Formula	Symmetry	System	Method	Remark	Work function [eV]
VMnCoSi	F-43m	(110) surface, 4.0 Å film	r²SCAN	doubtful	4.53
ZnPtSr	-	slab cut parallel to the (10-10) plane, about 12 Å thick, orientation given in the ordered crystal's axes, with calcium in place of the outermost strontium	GGA-PBEsol	-	2.81